DFT (r2SCAN) predicts that AlZr4Ge(110) surface in I422, tetragonal has an E_surf of 2.12 J/m².

r2SCAN+rVV10 gives B-tantala in C2/c, monoclinic a bulk modulus K of 142 GPa.

DFT (r2SCAN) gives GaGd3O6 in Cmc2_1, orthorhombic a theoretical energy band gap of 4.12 eV.

r2SCAN+rVV10 gives NbTi4Bi7O21 in C2, monoclinic an atomic volume of 12.8 Å^3/atom.